DFT results

## Th2S3-type Ti2O3 [Pnma], (100) surface, 11.8 Å film
DFT (PBE) results
surface energy: 1.19 J/m2

## InAlGa2P4 [Cm, no. 8], (010) face, film 7.9 angstroms in thickness
DFT (PBEsol) results
remark: doubtful: it includes the strain energy of another functional's geometry
surface energy: 0.72 J/m2

## CsKS [F-43m, no. 216], (110) face, film 10.9 angstroms in thickness
PBE+D3(BJ) results
remark: doubtful: it includes the strain energy of another functional's geometry
surface energy: 0.26 J/m2

## 2H-copper indium oxide [P63/mmc, no. 194], (11-20) face, film 8.3 angstroms in thickness
PBE+D4 results
remark: doubtful: it includes the strain energy of another functional's geometry
surface energy: 1.13 J/m2